DFT results

r2SCAN+rVV10 shifted to the HSE06 gap gives β-copper hypophosphite a refractive index n<sub>a</sub> at 589 nm of 1.70, an index of refraction along b at a wavelength of 589 nm of 1.72 and an index of refraction along c at a wavelength of 589 nm of 1.71.

r2SCAN predicts that Ag8ZnGa6 (space group R-3) has an Ag 4d projected DOS at the Fermi level (states/eV per Ag atom) of 0.048, a Zn 3d projected DOS at the Fermi level (states/eV per Zn atom) of 0.003, a Ga 4s projected DOS at the Fermi level (states/eV per Ga atom) of 0.070 and a Ga 4p projected DOS at the Fermi level (states/eV per Ga atom) of 0.37.